First-principles data

With optB88-vdW, we obtain for SrAlPt2Sn in I-4m2 an E_f of -0.9 eV per atom.